Formula & Symmetry & Case & Method & Remark & Principal ¹¹⁹Sn hyperfine coupling constant of smallest magnitude [MHz] & Principal ¹¹⁹Sn hyperfine coupling constant of intermediate magnitude [MHz] & Principal ¹¹⁹Sn hyperfine coupling constant of largest magnitude [MHz] \\
\hline
tetragonal rutile tin dioxide & - & nitrogen-on-oxygen substitution, charge +1, spin 1, about Cs symmetry, nucleus: Sn with 5 O at 1.99 to 2.06 Å and 1 N at 2.43 Å, 2.43 Å from the atom with the most spin & HSE06 hybrid DFT & this charge is never the stable one; the isotropic part lacks core polarization & 282 & 302 & 303 \\
quartz (silica) & P3$_{2}$21 & oxygen–tin defect pair (O$_\text{i}$–Sn$_\text{Si}$), charge +2, spin 1, about C1 symmetry, nucleus: Sn with 5 O at 1.88 to 2.39 Å, part of the defect, 3.42 Å from the atom with the most spin & HSE06 hybrid DFT & the isotropic part lacks core polarization & 5.35 & 7.44 & 7.59 \\